* BaZr(BO3)2 (R-3c): DFT (r2SCAN) bulk modulus B0 98 GPa
* zincblende BePo: r2SCAN+rVV10 bulk modulus B0 52 GPa